Simulation summary

the gas-phase dissociation MoCpCl(CO) → MoCp(CO) + Cl by ωB97M-V//ωB97X-D3(BJ) (remark: not checked against measurements; a ground state's spin is unsure) -> bond dissociation energy at 0 K 4.53 eV
solution-phase equilibrium C₅H₇O₂⁻ + [Co(H₂O)₆]²⁺ ⇌ [Co(C₅H₇O₂)(H₂O)₄]⁺ + 2 H₂O (solvent: water), ligand, in any protonation state: acetylacetonate by PBE0-D3(BJ)/SMD//B3LYP-D4 with 12 explicit outer waters (remark: the same calculation in ωB97M-V/SMD missed its lab check; the method's mean absolute error on like measurements is 2.2 log units) -> log10 of the binding constant at 25 °C 9.5
gaseous Al(OMe)⁺, doublet, cation of: methoxoaluminium by ωB97X-D3(BJ) -> zero-point energy 1.154 eV, lowest harmonic wavenumber 119 cm-1, highest harmonic wavenumber 3196 cm-1
solid Ni(C6H14NO)2 (C6H14NO has SMILES CN(C)C(C)(C)C[O-]), molecular crystal, space group Pbca, Z = 4 by r2SCAN-D4//rev-vdW-DF2 (remark: the same calculation in rev-vdW-DF2 missed its lab check on differences between like compounds) -> static sublimation energy (no vibrations) 119.1 kJ/mol, sublimation enthalpy at 298 K 114.3 kJ/mol, D4 dispersion part of the static sublimation energy 72.4 kJ/mol
gaseous FeCl2⁻, quartet, anion of: iron dichloride by ωB97X-D3(BJ) -> Fe-Cl distance (center to ligand) 2.200 Å, Cl-Fe-Cl angle 180 degrees
NH₂O⁻-mediated Si–O bond scission in the SiO₂ model cluster Si(OSiH₃)(OH)₂-OSiH₃ in water, 1 M etchant, 3 more waters treated explicitly, associative channel by ωB97M-V/C-PCM//B3LYP-D4 (remark: this method missed its lab check) -> Gibbs energy of the reactant complex relative to the separated reactants (25 °C) -36.7 kJ/mol, Gibbs energy of the first transition state relative to the separated reactants (Si-O forms, 25 °C) 17.0 kJ/mol, Gibbs energy of the intermediate relative to the separated reactants (adduct, 25 °C) -10.4 kJ/mol, Gibbs energy of the second transition state relative to the separated reactants (Si-O breaks, 25 °C) 22.7 kJ/mol, Gibbs energy of the product complex relative to the separated reactants (25 °C) -21.1 kJ/mol
the gas-phase ligand exchange PtF6 + AlCl3 → PtClF5 + AlCl2F by ωB97X-D3(BJ) -> reaction entropy at 298 K and 1 bar 25.9 J/(mol K), zero-point contribution to the reaction enthalpy -1.5 kJ/mol
gaseous Si(OMe)3(OAc) by PBE0-D3(BJ) -> dipole moment 1.40 D, HOMO energy -8.08 eV, calculated HOMO-LUMO gap 7.87 eV, zero-point energy 476.5 kJ/mol, standard entropy at 298 K 525 J/(mol K), harmonic wavenumber of the strongest infrared band 1157 cm-1
nitrogen incorporated in place of oxygen in a low-density amorphous InGaZnO₄ network (mass density 5.24 g/cm³), O site originally coordinated by two Ga (1.86, 1.90 Å) and two Zn (2.03, 2.27 Å), Fermi level at the CBM, relative to ½N₂ and ½O₂ by DFT (r2SCAN) (remark: a learned potential made the glass; not checked against measurements, and a related check on crystals missed; one site in one model) -> formation energy (charge -1) 3.56 eV
clean Ru(0001), Cl atom (bonded to B, and to Ru of the surface; one of 3 alike) of intact adsorbed BCl3, surface coverage 0.99 nm⁻² by r2SCAN+rVV10 (remark: at best metastable, as a reacted form is lower) -> bond length Cl-B 1.91 Å, bond length Cl-Ru (to the surface) 2.44 Å, height above the adsorbate-free surface's top heavy atom 2.5 Å
interstitial H in amorphous In-Ga-Zn oxide (In:Ga:Zn = 2:2:1), mean over samples by HSE06 + transition-state theory with r2SCAN prefactors (remark: a learned potential made the glass; the activation energy is too high, to judge by measurements) -> log10 of the defect's diffusivity in cm²/s (at 100 °C, Fermi level at the conduction band minimum, with trapping at charge -1) -18.4, log10 of the defect's diffusivity in cm²/s (at 200 °C, Fermi level at the conduction band minimum, with trapping at charge -1) -14.8, log10 of the defect's diffusivity in cm²/s (at 300 °C, Fermi level at the conduction band minimum, with trapping at charge -1) -12.5, log10 of the defect's diffusivity in cm²/s (at 400 °C, Fermi level at the conduction band minimum, with trapping at charge -1) -10.8
substrate-free ZrO₂ film with a thickness of 8 cation layers, cut parallel to the (110) plane of the polar Pca21 crystal, polar c axis, coverage of 3 H₂O per 37 Å² on each face by r2SCAN+rVV10 (remark: not checked against measurements; sensitive to the arrangement of H; the k-mesh can miss a band edge) -> electron affinity (from the bulk band edge, mean of both faces) 1.49 eV
CH2 adsorbed on a free monolayer of MoS2, coverage 0.72 per nm², intact by ωB97M-V//r2SCAN+rVV10 (remark: not checked against measurements) -> adsorption energy (negative if bound) -1.75 eV
MgCl⁺ → Cl⁺ + Mg (gas phase) by ωB97M-V//ωB97X-D3(BJ) (remark: not checked against measurements) -> dissociation energy at 0 K 8.42 eV
gaseous WCl2(OH), name: dichloro(hydroxo)tungsten by B2GP-PLYP-D3(BJ)//ωB97X-D3(BJ) (remark: not checked against measurements; a ground state's spin is unsure) -> adiabatic ionization energy 7.58 eV, adiabatic electron affinity 1.30 eV, anion vertical detachment energy 1.41 eV
non-crystalline Si₃N₄ with 4.3 surface NH₂ and 4.3 surface NH per square nanometer, reaction N-H* + MoCl5 → N-MoCl4* + HCl at a full inhibitor layer of 2,2,6,6-tetramethyl-3,5-heptanedione (enol) (bound by Hthd + NH2* → C11H19O2* + NH3; 1.7 per nm²), less one molecule per cell,, 1.16 nm² slab cell, gas phase at 10 Pa by transition-state theory on r2SCAN+rVV10 (remark: not checked against measurements; an unconfirmed saddle; its edge-sharing tetrahedra may be unusually reactive; one patch of a glass that a learned potential made; the reference layer relaxed to a lower form; the slab has a lower form; with estimated vibrations) -> log10 of the reverse rate constant in s⁻¹ (400 °C) 10.2, log10 of the reaction probability per collision (400 °C) -0.3